ferroelectric orthorhombic hafnia, W_Hf, charge -1, spin 3/2, about C1 symmetry, nucleus: Hf with 7 O at 2.04 to 2.23 Å, 3.41 Å from the atom with the most spin by DD-PBE0 on HSE06 geometries (remark: the electron may be partly the host's own) → N↑ − N↓ in the atom's Voronoi cell 0.007 electrons
4H-silicon carbide, Si_C-Mg_Si, 4H polytype, charge +3, spin 1/2, on the quasi-cubic site of C and the quasi-cubic site of Si, about Cs symmetry, nucleus: Mg with 3 C at 2.15 to 2.52 Å and 3 Si at 2.37 to 2.39 Å, part of the defect, 2.37 Å from the atom with the most spin by HSE06 → N↑ − N↓ in the atom's Voronoi cell 0.136 electrons, s-orbital spin population in the atom's PAW sphere 0.003 electrons, local p-channel spin population (PAW-sphere projection) 0.029 electrons, d-orbital spin population in the atom's PAW sphere 0.010 electrons